compound & case & theory & average distance between the defect S atom and 3 neighboring Zn atoms [Å] & net spin magnetic moment [Bohr magnetons] \\
\hline
wurtzite ZnO & sulfur–vacancy defect pair (S_{O}–V_{Zn}), q = -2, point group Cs & r2SCAN & 2.244 & 0 \\